First-principles data

crystal & symmetry & system & method & remark & result \\
\hline
BaNa2HfSe3S & Cm, No. 8 & - & r²SCAN & - & volume 27.9 Å³ per atom \\
Fe9Zn2Cd & Cmmm, No. 65 & - & HSE06 & - & calculated band gap 0.00 eV \\
Rb2NaInI4 & P2/m & - & LDA & doubtful: it includes the strain energy of another functional's geometry & energy of formation -1.38 eV per atom \\
Rb2LuInI6 & Fm-3m, No. 225 & - & PET-MAD-S 1.6 (machine-learned potential) & - & volume 47.8 Å³ per atom \\
Au2In3Sn & R3m, No. 160 & - & HSE06 & doubtful: it includes the strain energy of another functional's geometry & energy of formation -0.23 eV per atom \\
GeIn4STe6 & P-3m1, No. 164 & - & LDA & - & density of states within about 0.4 eV of the Fermi level 0.378 states/eV per atom \\
CaYPd6Au4 & Immm, No. 71 & - & MACE-MPA-0 (machine-learned potential) & - & bulk modulus 111 GPa \\
Au3Ag4 & Immm, No. 71 & +2.4% strain applied along the [010] axis & MACE-MPA-0 (machine-learned potential) & without LO-TO splitting & top optical phonon 133 cm⁻¹ \\
Nb5Hf & C2/m & -1% uniaxial strain along [100] & r²SCAN & - & longest distance from Hf to its first shell of neighbours 3.367 Å \\
Ca3GaO & Pm-3m, No. 221 & - & PBEsol & - & density of states within about 0.2 eV of the Fermi level 0.737 states/eV per atom \\
tungsten(VI) oxide & P2_1/c, No. 14 & [001]–[010] shear strain: +2.4% & PET-OMat-S (machine-learned potential) & doubtful; without LO-TO splitting & top optical phonon 1010 cm⁻¹ \\
NiAgAl4 & P4/mmm, No. 123 & - & LDA & - & bulk modulus 110 GPa \\